According to r2SCAN, an O atom (bonded to 3 In and 1 Zn; 3.35 Å from the defect) at an O vacancy (charge +2; the missing O was bonded to 3 In; nearest metals In at 2.2 Å, In at 2.3 Å, In at 2.6 Å, Ga at 3.3 Å and Zn at 3.7 Å) in amorphous InGaZnO4 with a low mass density of 4.75 g cm⁻³ (remark: such values missed their lab check; a learned potential made the glass; includes a lasting rearrangement of the glass) has a C_Q (e²qQ/h) of ¹⁷O of 2.21 MHz and a η (EFG) of 0.73. At the ωB97M-V/C-PCM//B3LYP-D4 with no outer waters level, the formation of [Hf(H3SiO4)(OH)5]²⁻ from [Hf(OH)6]²⁻ and H4SiO4 in aqueous solution with release of H2O (ligand, in any protonation state: silicate) (remark: not checked against measurements, and ωB97M-V/SMD's mean absolute error on binding constants is 8.1 log units) shows a log Keq at 25 °C of 11.4. According to RPBE on r2SCAN geometries, the antiphase boundary on (100) in CuAu (P4/mmm) (with a shift of 1/2[011]) (remark: the same calculation in r2SCAN missed its lab check) has a fault energy per unit area of 60.9 mJ/m². At the ωB97M(2)//PBE0-D3(BJ) level, the gas-phase reaction Ba(nacnac)2 → Ba(nacnac) + nacnac (nacnac: N,N'-dimethyl-2,4-pentanediiminato) (remark: not checked against measurements) shows a BDE_298 of 365.9 kJ mol⁻¹. According to PBEsol, Cu substituting for Si at the Σ19 (331)[1-10] symmetric tilt grain boundary in diamond-cubic Si (charge 0, one solute atom per 0.97 nm²) (remark: not checked against measurements) has an energy change on moving the solute from a substitutional site in bulk Si to the most stable segregation site of -0.46 eV. At the r2SCAN+rVV10//rev-vdW-DF2 level, Rh(Me-amd)(CO)2 adsorbed on Rh(111) (Me-amd: N,N'-dimethylacetamidinate) (remark: the same calculation in rev-vdW-DF2 missed its lab check; the slab's lower magnetic state isn't used) shows a chemisorption or physisorption energy (negative if bound) of -4.22 eV and a formation energy (reference states: Rh(s), CH4(g), NH3(g), H2O(g), H2(g)) of 6.16 eV. At the r2SCAN on r2SCAN+rVV10 geometries level, a Ga atom (in C4H10Ga; bonded to 2 C, and to 2 Si and 2 Ti of the surface) of reacted GaEt3 (split into C4H10Ga (on Si and Ti) and C2H5 (on Si and Ti)) on clean C54-TiSi2(001) (adsorbate coverage of 0.64 per nm²) (remark: the thin slab distorts; the surface is metastable, as it has a lower form; other products may be lower) shows a ground-state q_Bader(Ga) of 0.57 e, a q_Bader(Ga) with the core hole (hole charge included) of 0.40 e and an adsorbate's uptake of Bader electrons in response to core ionisation (overstates the charge transfer) of 1.07. At the HSE06 level, interstitial C in w-aluminum nitride (minimum-energy configuration at every charge state) (remark: not checked against measurements) shows a lowest diagonal component of the elastic dipole tensor in its principal axes, for charge state +2 and a Fermi level at the valence band edge (positive if it swells the crystal) of 8.5 eV, a second-largest principal value of the elastic dipole tensor Pij at q = +2 with the Fermi level at the valence band edge (positive sign for expansion) of 8.5 eV and a largest elastic dipole eigenvalue at charge +2, Fermi energy at the valence-band maximum (positive if the lattice expands) of 30.6 eV. According to DD-RSH-CAM, a W substitutional on Ti in anatase titanium dioxide (I4_1/amd, tetragonal) has a nearest-neighbour distance dNN of W (neighbour: O), charge +2 of 1.88 Å, a distance of the W atom from the lattice site, charge +2 of 0.00 Å, a nearest-neighbour distance dNN of W (neighbour: O), charge +1 of 1.92 Å and a distance of the W atom from the lattice site, charge +1 of 0.01 Å. According to r2SCAN, an O atom (bonded to 1 In and 2 Ga at 1.86 to 2.24 Å) in amorphous In-Ga-Zn oxide (In:Ga:Zn = 1:3:2) (defect-free, quenched sample 7) (remark: such values missed their lab check; a learned potential made the glass) has a C_Q (e²qQ/h) of ¹⁷O of 6.20 MHz and a η (EFG) of 0.30. At the RPBE//rev-vdW-DF2 level, the reaction CH3C* → CH2C* + H* on Si-terminated Mo5Si3(110) shows an activation energy from the adsorbed reactant of 0.62 eV. According to rev-vdW-DF2, HfF4 on O-terminated TiN(111), with 1 ML O in the next-layer N sites and 1/3 of the O atoms capped by H (molecularly adsorbed at 1.08 per nm²) (remark: an idealized termination) has a minimum Hf-O distance between adsorbate Hf and surface O of 2.24 Å.